First-principles data

r²SCAN+U gives the (110) surface of CuFeO2 (space group P41212) an E_surf of 0.73 J/m2.
r2SCAN gives KFeO2(110) surface (space group Cc, No. 9) an E_surf of 0.62 J/m2.
r2SCAN gives TaNb3Mn8AlSn3(210) surface (space group Pm-3m, No. 221) an E_surf of 1.65 J/m2.
r2SCAN predicts that Ca4TiAs4(100) surface (space group P-43n, No. 218) (remark: may be polar) has an E_surf of 0.75 J/m2.
r2SCAN predicts that the (11-20) surface of ScZrTa3Os5 (space group R3m) has an E_surf of 2.23 J/m2.
r2SCAN gives half-Heusler MgNiSb(110) surface (space group F-43m, No. 216) (without spin polarization) an E_surf of 1.10 J/m2.
r2SCAN predicts that NiTh4N4(001) surface (space group P4/nmm, No. 129) (without spin polarization) has an E_surf of 1.19 J/m2.
r2SCAN predicts that Ti3Mo13(120) surface (space group Amm2, No. 38) has an E_surf of 3.15 J/m2.
PBEsol predicts that CaNiPd2(111) surface (space group P4/mmm, No. 123) has an E_surf of 0.86 J/m2.
r2SCAN gives the (100) surface of Fe4CoAl5 (space group P4/m) an E_surf of 2.39 J/m2.
r²SCAN+rVV10 predicts that HgZn2In4Se9(20-3) surface (space group C2, No. 5) has an E_surf of 0.57 J/m2.
r²SCAN+rVV10 predicts that the (10-12) surface of SbAsSe3 (space group P31) has an E_surf of 0.34 J/m2.